Simulation summary

(101̄0)-oriented alpha2-Ti₃Al surface, 9.9 Å film
functional: HSE06 hybrid DFT
calculated band gap: 0.00 eV
measured: bulk Ti3Al (P63/mmc): band gap = 0 eV (metallic, no gap)